Calculated properties

crystal  symmetry  method  remark  energy of mixing ΔE_mix (reference states: TaRh₂ and TaNi₂, both in space group Immm) [meV/atom]
Ta₂Ni₃Rh  Amm2, no. 38  RPA@r2SCAN  doubtful: it includes the strain energy of another functional's geometry  -8.540
Ta₂NiRh₃  C2, no. 5  r2SCAN  doubtful: the cell and its end members may not have kept one structure  0.841